DFT results

formula; space group; case; functional; remark; result
unsupported 8-cation-layer ZrO2 (100) slab cleaved from the tetragonal P42/nmc phase; -; top and bottom surfaces each with 3 additional O bonded as peroxide per 37 Å² in-plane cell, indices in the 3.6 × 3.6 × 5.2 Å basis; r²SCAN+rVV10; "not checked against measurements; it may have no barrier to the lower form; only metastable"; "average Bader charge on the cations of cation plane 1, counting from the surface of higher vacuum energy 2.62 e; average Bader charge on the cations of cation plane 2, counting from the surface of higher vacuum energy 2.70 e; average Bader charge on the cations of cation plane 3, counting from the surface of higher vacuum energy 2.69 e; average Bader charge on the cations of cation plane 4, counting from the surface of higher vacuum energy 2.69 e; average Bader charge on the cations of cation plane 5, counting from the surface of higher vacuum energy 2.69 e; average Bader charge on the cations of cation plane 6, counting from the surface of higher vacuum energy 2.70 e"
amorphous InGaZnO_x (In/Ga/Zn molar ratio 3/2/1); -; "O atom (bonded to 2 In and 2 Ga; 3.00 Å from the defect) at an O vacancy (charge +2; the missing O was bonded to 1 In and 2 Ga; nearest metals In at 2.2 Å, Ga at 2.4 Å, Ga at 3.2 Å, In at 3.7 Å and Ga at 3.8 Å)"; LAK on r²SCAN geometries; "such values missed their lab check; a learned potential made the glass"; ¹⁷O NMR quadrupolar coupling parameter C_Q -3.46 MHz
F-covered monoclinic HfO2(-111), 18.3 F atoms/nm²; -; "reaction Hf(acac)* + F* + Hacac(g) → Hf(acac)2* + HF(g) at a top Hf atom (originally bonded to 6 F; already out on the surface, 6.3 Å from its lattice site), restructured surface, 1.31 nm² supercell"; rev-vdW-DF2//r²SCAN+rVV10; "not checked against measurements; the surface has many rebuilt forms, and lower ones may exist; the surface is metastable, as it has a lower form"; reaction energy of the ligand uptake step -0.59 eV
NbAl3; I4/mmm; Co on Al's site, the lowest of the inequivalent sites; optB86b-vdW on r²SCAN geometries; not checked against measurements; defect formation energy of dissolved Co, chemical potentials fixed by bulk Co and bulk Al 1.13 eV
HfO2 in the monoclinic P21/c phase, Y substituting on 3.12% of cation sites and H on 1.56% of anion sites; -; fully relaxed, single Hf31YO63H SQS; r²SCAN; -; "average low-frequency dielectric constant at constant strain 17.4; smallest principal static relative permittivity, strain-clamped 14.5; median principal value of the static relative permittivity tensor, constant strain 18.1; largest eigenvalue of the static dielectric tensor at fixed strain 19.7"
the reaction Ir(EtCp)(cod)* → Ir(EtCp)* + cod* on Ir(111) precovered with 3.7 NH per nm²; -; 1.61 nm² cell, cod: 1,5-cyclooctadiene; RPBE//rev-vdW-DF2; "the layer has a lower arrangement that the search missed; the search may have missed a lower arrangement of the layer; only an estimate, as no saddle converged; DFT didn't follow the whole path; the reactant is unbound in this method, so this means little"; activation energy from the adsorbed reactant 3.26 eV
single interstitial Na atom in a-Ru70Ta30; -; optimized from starting points in the largest free-volume pockets, avg. over sites; PBEsol on r²SCAN geometries; "not checked against measurements; a learned potential made the glass"; E_sol vs. bulk Na 2.75 eV
substrate-free Hf0.5Zr0.5O2 film 6 cation layers thick, cut parallel to the (-111) plane of the monoclinic P21/c crystal; -; Hf and Zr in alternate planes, with 2 H2O taken up on each face, doped with 2 Y for Hf and 1 O vacancy per 44 Å² cell, dopants in the second cation layer at the face with the higher vacuum level before doping; PBEsol on r²SCAN+rVV10 geometries; "not checked against measurements; sensitive to the arrangement of H"; doping-induced change in the vacuum-level step (face with the higher undoped vacuum level minus face with the lower) -0.14 eV
ScAl7N8; Cm; interstitial Ag, an ordered alloy; HSE06; -; "Ag–N nearest-neighbour bond length for charge +2 1.97 angstrom; Ag–N nearest-neighbour bond length for charge +1 2.04 angstrom; Ag–N nearest-neighbour bond length for charge -1 2.12 angstrom"
gaseous S(NMe2)2; -; name: bis(dimethylamido)sulfur; ωB97M-V//ωB97X-D3(BJ); the ion is at best metastable; "S 3p contribution to the orbital occupied by the extra electron in the fragmented anion 70 %; N 2p contribution to the orbital occupied by the extra electron in the fragmented anion 19 %; H 1s contribution to the orbital occupied by the extra electron in the fragmented anion 5 %; rms radius of the added electron's orbital after fragmentation of the anion 1.8 angstrom"
monolayer of WSe2; -; one impact of a neutral 25 eV Xe atom, incident along the normal, aimed at a point 0.1 Å from the highest W atom, on a line that passes 1.84 Å from Se at the top and 1.87 Å from Se at the top, slab at 0 K, depths below the host's highest atom, negative above it; r²SCAN molecular dynamics; one trajectory, not a mean; "distance from the projectile to the nearest atom at 1.3 fs 4.24 angstrom; distance from the projectile to the nearest atom at 11.6 fs 3.69 angstrom; distance from the projectile to the nearest atom at 22.3 fs 3.15 angstrom; distance from the projectile to the nearest atom at 33.5 fs 2.67 angstrom; distance from the projectile to the nearest atom at 46.2 fs 2.35 angstrom; distance from the projectile to the nearest atom at 52.7 fs 2.31 angstrom"
the reaction WCl6* → WCl5* + Cl* on Si-terminated tetragonal WSi2(112) precovered with 3.2 N(CH3)2 per nm²; -; 1.24 nm² cell; harmonic transition-state theory on optB88-vdW//rev-vdW-DF2; "the same calculation in rev-vdW-DF2 missed its lab check on clean surfaces' barriers; any barrier to entering the layer is left out; may be too fast, as any rise to the separated fragments isn't counted"; decadic logarithm of the reactive sticking coefficient at 300 °C in the absence of blocking by the layer 0.0
amorphous HfO2 surface with OH at an areal density of 6.7 nm⁻²; -; "surface Hf atom (bonded to 6 O, and to Cl of the adsorbate; 3.1 Å below the adsorbate-free surface's top heavy atom) beside intact adsorbed Si2Cl6, areal coverage of 0.84 per square nanometer"; r²SCAN+rVV10; "one small patch, and a learned potential made the glass; at best metastable, as a reacted form is lower"; "length of the shortest hafnium–oxygen bond 2.05 angstrom; longest Hf–O bond 2.22 angstrom; Hf–Cl(ads) bond length 2.67 angstrom"
adsorbate-free Al(111); -; "surface Al atom (bonded to 6 Al, and to C of the adsorbate; 0.6 Å above the adsorbate-free surface's top heavy atom) beside reacted GaEt3 (split into C4H10Ga (on Al) and C2H5 (on Al)), areal coverage of 0.91 per square nanometer"; PBEsol ΔSCF on r²SCAN+rVV10 geometries; "its lab check passed, but had no case like this; other products may be lower"; "Al 2p3/2 core-level binding energy (CLBE, Fermi-level reference, aligned to one measured peak) 72.53 eV; ΔBE(Al 2p3/2) vs. the substrate peak -0.11 eV"
amorphous InGaO_x (In/Ga = 1/1); -; "Ga atom (bonded to 4 O; 3.17 Å from the defect) at an O vacancy (charge +2; the missing O was bonded to 3 Ga; nearest metals Ga at 2.0 Å, Ga at 2.2 Å, Ga at 2.3 Å, Ga at 3.2 Å and In at 3.5 Å)"; HSE06 on r²SCAN geometries; "such values missed their lab check; a learned potential made the glass; the sign means little, as η is near 1"; ⁷¹Ga quadrupole coupling C_Q (eQV_zz/h) -10.5 MHz
gaseous ReClF5; -; -; ωB97X-D3(BJ); -; molecular dipole moment 1.09 D
interstitial hydrogen near the interface between HfO2 and Ge(001); -; 0.2 Å into the amorphous HfO2 from interface 1, the upper (001) face of Ge against HfO2, bonded to 1 O at charge +1, bonded to 1 O at charge -1; HISS; "one site in one model; includes a wider rearrangement of the stack; the H stays a proton, with its electrons on the stack's own atoms; not converged with the cell's size; the same calculation in HSE06 missed its lab check"; thermodynamic transition level ε(+1/-1) relative to the Ge valence band maximum 0.92 eV
dehydrated amorphous SiO2 surface exposing strained silicon atoms and bearing 1.4 free OH groups per square nanometer; -; "N atom (bonded to 2 C and Sn, and to Si of the surface; one of 2 alike) of intact adsorbed Sn(NMe2)4, areal coverage of 0.69 per square nanometer"; HSE06 ΔSCF on r²SCAN+rVV10 geometries; "not checked against measurements; one small patch, and a learned potential made the glass; the surface is metastable, as it has a lower form"; N 1s binding energy shift with respect to N bound to 2 C and one Sn in gas-phase TDMASn 1.73 eV
Zn_Al near the a-Al2O3/a-InGa3Zn2O8 interface; -; d = 2.0 Å from interface 2 into a-Al2O3, local coordination 4 × O; HISS; "one site in one model; a metastable level in HSE06; involves a charge at which the stack's own anions bond to each other; not converged with the cell's size; the same calculation in HSE06 missed its lab check"; (+1/0) charge transition level above the VBM of amorphous InGa3Zn2O8 2.25 eV
4H-silicon carbide; -; N_C-N_i complex, minimum-energy configuration at every charge state; HSE06; "the pair may not be bound; not checked against measurements"; "Fermi level above E_V at which the stable charge state changes between +2 and +1, for a hydrostatic volume change of -1.5% 0.389 eV; Fermi level above E_V at which the stable charge state changes between +2 and +1, for a hydrostatic volume change of +1.5% 0.363 eV; (+2/+1) charge transition level above the VBM at -2% biaxial strain in the (001) plane 0.410 eV; (+2/+1) charge transition level above the VBM at +2% biaxial strain in the (001) plane 0.190 eV; (+2/+1) charge transition level above the VBM at -1% strain under uniaxial stress along [100], most favorable defect orientation 0.300 eV; (+2/+1) charge transition level above the VBM at +1% strain under uniaxial stress along [100], most favorable defect orientation 0.330 eV"
reaction Hf(MeCp)N* → HfN* + (MeCp)* on Hf/N-terminated HfN(100); -; -; r²SCAN+rVV10//rev-vdW-DF2; this method puts whole depositions too far uphill; surface reaction energy ΔE, each adsorbate in its own cell 0.64 eV
MoOCl4 adsorbed on Si-terminated tetragonal MoSi2(112) precovered with 3.2 N(CH3)2 per nm²; -; lateral cell area: 1.24 nm²; rev-vdW-DF2; this method missed its lab check on clean surfaces; adsorption energy ΔE_ads (exothermic negative) -2.59 eV
single Nb atom on free-standing monolayer 1H-WSe2 with a V_WSe6 vacancy complex (one W and its six Se neighbours missing); -; -; r²SCAN+rVV10; "this method missed its lab check; the top is a crossing of two electronic states; includes a lasting relaxation of the sheet; the empty opening is metastable"; "transition-state energy for penetration relative to the free atom -7.68 eV; transition-state energy for passing through the sheet, relative to bulk Nb -0.91 eV; transition-state energy for passing through the sheet, relative to an adatom on the pristine sheet -5.98 eV"
Zn2SnO4 (P4122) with 12.5% of the Zn sites occupied by Zr (3.1×10²¹ cm⁻³); -; periodic array of neutral dopants, site beside 4 O, at the undoped r2SCAN lattice, lowest competing form, moved to the site beside 6 O, site symmetry 2; r²SCAN; not checked against measurements; "energy difference from the preferred form (site symmetry 1) 0.25 eV; average distance from Zr to its nearest neighbors 2.098 angstrom; smallest interatomic separation between Zr and its nearest neighbors (NN) 2.018 angstrom; longest first-neighbour distance around the zirconium atom 2.163 angstrom; deviation of the zirconium position from the ideal site 0.05 angstrom"